Calculated properties

We ran SCAN on Al6OS2Se6 in Imm2 and found that its calculated energy gap is 3.31 eV.

We ran DFT-r2SCAN on In2Sn7 in P-31m (+0.5% (0001) biaxial strain) and found that its calculated energy gap is 0.00 eV.

When CTe14 in R-3m is calculated with DFT (LDA), the calculated energy gap is 0.58 eV.

When Cl6LiNaPb2 in R3 is calculated with DFT-HSE06, the calculated energy gap is 4.80 eV.

When MgPd2Y3 in P4/mmm is calculated with DFT-HSE06, the calculated energy gap is 0.00 eV.

Measurements on CrCl3 (phase not stated) find a band gap of 3.0 eV (bulk). When chromium(III) chloride (CrCl3) in Pm-3m is calculated with PBEsol+DMFT (remark: not the ground state), the calculated energy gap is 0.89 eV.

We ran HISS on C2H2N2S2 in Pbca and found that its calculated energy gap is 4.27 eV.

When BiGa4Nb4Sb3 in I4mm is calculated with DFT-r2SCAN, the calculated energy gap is 0.00 eV.